Simulation summary

Compound & System & Theory & Remark & Gibbs energy barrier at 25 °C (largest rise from the reactants or any minimum reached first) [kJ/mol] & Log10 of the Eyring rate per bond in s⁻¹ (25 °C, 1 mol/L of etchant) & Log10 of the second-order Eyring rate constant per bond in L mol⁻¹ s⁻¹ (25 °C, dilute limit) \\
\hline
HF attack on the germanium model cluster Ge(GeH3)(OH)2-GeH3 with Ge–Ge bond rupture in aqueous solution & 3 further explicit waters, etchant at 1 mol/L, associative path & ωB97M-V/SMD//B3LYP-D4 & this method missed its lab check; ωB97M-V's barriers for Ge and SiGe are far above those from measured etch rates & 130.4 & -10.1 & -10.1 \\